{"formula": "4H-silicon carbide", "case": "Cu_Si, 4H polytype, charge +1, spin 1, on the hexagonal site of Si, about C1 symmetry, nucleus: Si with 4 C at 1.88 to 1.89 Å, 1.88 Å from the atom with the most spin", "xc": "DD-PBE0 on HSE06 geometries", "remark": "the isotropic part lacks core polarization", "²⁹Si isotropic hyperfine coupling constant [MHz]": 9.00, "anisotropic part b of the silicon-29 hyperfine interaction (where A∥ = a + 2b) [MHz]": -0.32}
{"formula": "diamond cubic silicon", "sg": "Fd3̄m", "case": "Oᵢ–Pt_Si center, charge -1, spin 1/2, about Cs symmetry, nucleus: Si with 4 Si at 2.32 to 2.37 Å, 3.86 Å from the atom with the most spin, mean of 2 alike", "xc": "DD-PBE0 on HSE06 geometries", "remark": "sensitive to the k-mesh; the isotropic part lacks core polarization", "²⁹Si isotropic hyperfine coupling constant [MHz]": -25.2, "anisotropic part b of the silicon-29 hyperfine interaction (where A∥ = a + 2b) [MHz]": -2.88}